crystal, symmetry, case, method, remark, result
Ba2Mg3Si4, P-1, -, hybrid DFT (HSE06), -, mean density of states in a window of roughly ±0.4 eV centred on EF 0.212 states/eV per atom
HfGa2, Cmmm, "(100) surface, 7.9 Å film", TM, -, mean density of states in a window of roughly ±0.2 eV centred on EF 0.560 states/eV per atom
Na2PdS2, Cmc21, "Pb substituting for Na (7-fold site), 1 in 12", hybrid DFT (HSE06), doubtful: it includes the strain energy of another functional's geometry, substitution energy E_sub 2.38 eV
Cs2ZnSnTe4, I-42m, "(100) surface, 18.0 Å film", DFT (r2SCAN), -, CBM depth below vacuum 3.95 eV